Calculated properties

r2SCAN+rVV10 gives cubic AlP(110) on an α-SrTa2O6(001) substrate a work of separation of 0.81 J/m², a shortest distance across of 1.83 Å and an interface dipole of 1.48 eV.

r2SCAN+rVV10 predicts that chalcopyrite CuBS2(110) on an orthorhombic RuAs2(010) substrate has a work of separation of 0.58 J/m², a shortest distance across of 2.13 Å and an interface dipole of -0.39 eV.